DFT results

When a freestanding (111)-oriented monoclinic ZrO2 (P21/c) thin film with a thickness of 5 cation layers (with 1 × (O replaced by 2 F) on each face per 49 Å² cell) is calculated with r2SCAN+rVV10 (remark: not checked against measurements), the spacing between cation layers 1 and 2 (counted from the surface, mean of both faces) is 2.841 Å and the spacing between cation layers 2 and 3 (counted from the surface, mean of both faces) is 2.839 Å.
We ran r2SCAN+rVV10 on a free-standing (110) film of 14 cation layers cut from zinc blende (F-43m) ZnO (indexed on a 4.5 × 4.5 × 4.5 Å cell, bare) (remark: not checked against measurements) and found that its spacing between cation layers 1 and 2 (counted from the surface, mean of both faces) is 1.330 Å, its spacing between cation layers 2 and 3 (counted from the surface, mean of both faces) is 1.677 Å, its spacing between cation layers 3 and 4 (counted from the surface, mean of both faces) is 1.579 Å, its spacing between cation layers 4 and 5 (counted from the surface, mean of both faces) is 1.621 Å, its spacing between cation layers 5 and 6 (counted from the surface, mean of both faces) is 1.601 Å and its spacing between cation layers 6 and 7 (counted from the surface, mean of both faces) is 1.611 Å.
When a freestanding HfO2 membrane with (110) faces and 8 cation layers, derived from the polar oIII polymorph (Pca2_1) (polar axis c, 1×2 cell, bare) is calculated with r2SCAN+rVV10 (remark: not checked against measurements), the spacing between cation layers 1 and 2 (counted from the surface, mean of both faces) is 1.296 Å, the spacing between cation layers 2 and 3 (counted from the surface, mean of both faces) is 2.209 Å, the spacing between cation layers 3 and 4 (counted from the surface, mean of both faces) is 1.483 Å and the spacing between cation layers 4 and 5 (counted from the surface, mean of both faces) is 2.116 Å.
We ran r2SCAN+rVV10 on a free-standing (101) film of 5 cation layers cut from tetragonal (P42/nmc) Hf0.5Zr0.5O2 (indexed on a 3.6 × 3.6 × 5.2 Å cell, Hf and Zr in alternate planes, with 1 HCl taken up on each face per 45 Å² cell) (remark: not checked against measurements) and found that its spacing between cation layers 1 and 2 (counted from the surface, mean of both faces) is 2.939 Å and its spacing between cation layers 2 and 3 (counted from the surface, mean of both faces) is 2.945 Å.
When a freestanding (100)-oriented rutile TiO2 (P42/mnm) film 6 cation layers thick (at -2% biaxial strain, bare) is calculated with r2SCAN+rVV10 (remark: not checked against measurements), the spacing between cation layers 1 and 2 (counted from the surface, mean of both faces) is 2.267 Å, the spacing between cation layers 2 and 3 (counted from the surface, mean of both faces) is 2.401 Å and the spacing between cation layers 3 and 4 (counted from the surface, mean of both faces) is 2.316 Å.
When a free-standing (001) film of 6 cation layers cut from θ (C2/m) Al2O3 (indexed on a 11.8 × 2.9 × 5.6 Å cell, 2×1 cell, with 1 × (O replaced by 2 F) on each face per 34 Å² cell) is calculated with r2SCAN+rVV10 (remark: not checked against measurements), the spacing between cation layers 1 and 2 (counted from the surface, mean of both faces) is 2.617 Å, the spacing between cation layers 2 and 3 (counted from the surface, mean of both faces) is 2.841 Å and the spacing between cation layers 3 and 4 (counted from the surface, mean of both faces) is 2.607 Å.
When a (110) slab in vacuum with 7 cation layers cleaved from bulk rock-salt AlN (space group Fm-3m) (bare) is calculated with r2SCAN+rVV10 (remark: not checked against measurements), the spacing between cation layers 1 and 2 (counted from the surface, mean of both faces) is 1.208 Å, the spacing between cation layers 2 and 3 (counted from the surface, mean of both faces) is 1.541 Å and the spacing between cation layers 3 and 4 (counted from the surface, mean of both faces) is 1.398 Å.
When a (210) slab in vacuum with 16 cation layers cleaved from bulk rock-salt MgO (space group Fm-3m) (2×1 cell, with 2 H2O taken up on each face per 39 Å² cell) is calculated with r2SCAN+rVV10 (remark: not checked against measurements), the spacing between cation layers 1 and 2 (counted from the surface, mean of both faces) is 0.713 Å, the spacing between cation layers 2 and 3 (counted from the surface, mean of both faces) is 1.076 Å, the spacing between cation layers 3 and 4 (counted from the surface, mean of both faces) is 0.920 Å, the spacing between cation layers 4 and 5 (counted from the surface, mean of both faces) is 0.925 Å, the spacing between cation layers 5 and 6 (counted from the surface, mean of both faces) is 0.938 Å and the spacing between cation layers 6 and 7 (counted from the surface, mean of both faces) is 0.943 Å.